Calculated properties

Crystal  System  Theory  Backward pull on the NH unit 106.51 fs into the trajectory [eV/Å]
β-Si3N4(0001) with 6.0 F and 6.0 NH per nm²  recoil ejection of NH from the surface, kick 50° from the outward normal at a random open azimuth to the group NH as a whole, which has 2 N-Si bonds to the surface and whose N lies 1.32 Å below the highest atom, 1.50 nm² cell at 0 K, one trajectory after a recoil of 11.63 eV  r2SCAN molecular dynamics  0.02